Simulation summary

* alpha-quartz SiO2 in P3221, (0001) surface, 14.7 Å film: HSE06@PBE ionization potential 9.79 eV [experiment: SiO2 (amorphous): ionisation energy 9.4 eV]
* AlTaO4 in #12, (1 0 0)-oriented surface, 17.4 Å thin film: HSE06@PBE ionization potential 8.88 eV